Simulation summary

We ran HSE06 on r2SCAN geometries on an In atom (neighbours O at 2.02, 2.07, 2.11 and 2.17 Å; nearest metal Zn at 3.25 Å; 4.5 Å from the defect) at an O vacancy (charge +1; the missing O was bonded to 1 Ga and 3 Zn; nearest metals Ga at 1.8 Å, Zn at 2.5 Å, Zn at 2.5 Å, Zn at 2.7 Å and Zn at 3.7 Å) in low-density non-crystalline InGaZnO4 (mass density 5.24 g/cm³) (remark: not checked against measurements; a learned potential made the glass; this method's Ga and In couplings were 30 to 70% too small in two measured radicals; the isotropic part lacks core polarization; this form is never the stable one in HSE06) and found that its isotropic part of the ¹¹⁵In hyperfine tensor is 52.9 MHz, its smallest-magnitude principal value of the ¹¹⁵In hyperfine tensor is 51.7 MHz, its intermediate-magnitude principal value of the ¹¹⁵In hyperfine tensor is 52.0 MHz and its principal value of A(¹¹⁵In) with the largest magnitude is 55.1 MHz.